Computed values

OH-terminated α-cristobalite SiO2(101) with 4.9 single Si-OH groups per nm², gain peak (mostly the O-H stretch of OH bonded to Si) in the infrared difference spectrum (after less before, reacting groups only, field normal to the surface, 20 cm-1 line width) of the step Ru(chd)(CO)3 → Ru(chd)(CO)2* + CO (chd = 1,3-cyclohexadiene), simulation cell of 1.6 nm²; r2SCAN+rVV10 (remark: such values missed their lab check in r2SCAN+rVV10; the product may have lower forms); vibrational frequency in the harmonic approximation: 3816 cm^-1